First-principles data

* OPbZr3 (Cmcm): OFR2 density of states within about 0.2 eV of the Fermi level 0.729 states/eV per atom
* CaYPd4Si2P2 (P4mm), +3% uniaxial strain along [110]: HSE12 density of states within about 0.2 eV of the Fermi level 0.258 states/eV per atom